First-principles data

r²SCAN+rVV10 on rescaled r²SCAN geometries gives boron interstitial migration in Mo2C (molybdenum carbide) [No. 60] (remark: not checked against measurements) an Em along [001] (no ZPE) of 2.22 eV and an activation energy for migration parallel to [001] including r2SCAN zero-point energy of 2.19 eV.